First-principles data

| Crystal | Symmetry | System | Theory | Remark | net magnetization [Bohr magnetons per atom] | experiment |
|---|---|---|---|---|---|---|
| ilmenite-type MnCoO$_{3}$ | - | - | WC | not the ground state | 1.20 | saturation moment per atom 0.144 μB (ilmenite, extrapolated to 0 K and infinite field) |
| MnSb | - | (10$\bar{1}$0)-oriented film, roughly 10 Å in thickness, outermost Sb sites occupied by P | DFT (r2SCAN) | - | 1.77 | - |
| Fe3CoPdNi | Amm2 | - | DFT (r2SCAN) | - | 1.88 | - |
| trigonal FeGa$_{2}$S$_{4}$ | - | - | DFT (r2SCAN) | - | 0.57 | - |
| L12 Co$_{3}$Pt | - | (111)-oriented surface, 6.2 Å thick layer | DFT-PBEsol | - | 1.45 | - |
| hexagonal CsVF$_{4}$ | P$\bar{6}$2m | - | HSE03 | - | 0.33 | - |
| hcp Co | - | (0001)-oriented surface, 13.9 Å thick layer | DFT-PBEsol | - | 1.61 | - |
| CeFeSi | P4/nmm | (100) surface, 6.1 Å film | DFT-PBE | - | 0.01 | - |
| half-Heusler NiMnSb | F-43m | (110) surface, 10.4 Å film | DFT-PBE | - | 1.34 | - |
| orthorhombic MnP | Pnma | (001) surface, 11.7 Å film | DFT (LDA) | - | 0.88 | - |
| monoclinic FeNbTe$_{3}$ | P2$_{1}$/m | isolated sheet, number of layers: 1 | PBE+D3(BJ) | - | 0.39 | - |
| BaCuCoAs2 | I-4m2 | (100) surface, 8.3 Å film | DFT-PBE | - | 0.16 | - |
| CrMnAs2 | - | (010) film, about 12 Å thick (on the ordered crystal's own axes), with V for the outermost Cr | revPBE | - | 0.90 | - |
| Hf2CrN3 | Fmmm | - | DFT-PBE | - | 0.43 | - |
| orthorhombic CoNiSi$_{2}$ | Pmm2 | (110)-oriented surface, 8.7 Å thick layer | DFT (LDA) | - | 0.00 | - |
| tetragonal FeCoNi | I4mm | (100)-oriented surface, 6.1 Å thick layer | DFT-PBEsol | - | 1.72 | - |
| rhombohedral Fe$_{2}$O$_{3}$ | R$\bar{3}$c | - | r2SCAN+rVV10 | - | 1.63 | saturation moment per atom 0.002 μB (α (hematite), in a saturating field, along perpendicular to [111], weak ferromagnetic moment of canted antiferromagnet) |
| Ni2Au | C2/m | (100) surface, 6.5 Å film | DFT-PBE | - | 0.41 | - |
| ZnNi2O4 | Fd-3m | - | DFT (LDA) | - | 0.26 | - |
| monoclinic Pt$_{2}$Co$_{3}$Ni$_{3}$ | C2/m | - | LDA (VWN) | doubtful | 0.97 | - |
| tetragonal Fe$_{2}$AsCl | P4mm | isolated sheet, 3-layer slab | DFT (LDA) | - | 1.15 | - |
| tetragonal MnAu$_{2}$ | I4/mmm | (001)-oriented surface, 13.0 Å thick layer | DFT-PBE | - | 1.39 | - |
| rhombohedral MgNiO$_{2}$ | R$\bar{3}$m | (11$\bar{2}$0)-oriented surface, 6.0 Å thick layer | DFT-PBE | - | 0.45 | - |
| trigonal Fe$_{2}$Ni | P$\bar{3}$m1 | (10$\bar{1}$0)-oriented surface, 10.5 Å thick layer | DFT-PBEsol | - | 2.02 | - |
| monoclinic CdFeBr$_{4}$ | C2/m | - | r2SCAN+rVV10 | - | 0.67 | - |
| rhombohedral VAlO$_{3}$ | R$\bar{3}$ | (0001)-oriented surface, 9.1 Å thick layer | DFT (r2SCAN) | - | 0.40 | - |
| PdNi | R-3m | (11-20) surface, 8.0 Å film | DFT-PBE | - | 0.56 | - |
| orthorhombic HfV$_{2}$TiO$_{8}$ | Pmmm | - | hybrid DFT (HSE06) | - | 0.17 | - |
| monoclinic MnPS$_{3}$ | C2/m | - | DFT (LDA) | not the ground state | 0.95 | - |
| RuCoGeSi | P21 | (100) surface, 9.2 Å film | DFT (r2SCAN) | - | 0.11 | - |
| tetragonal MnCuCdAl | P4mm | (110)-oriented surface, 8.0 Å thick layer | WC | - | 0.74 | - |
| orthorhombic Fe$_{2}$PtPd | Pmmm | - | DFT-PBEsol | - | 1.63 | - |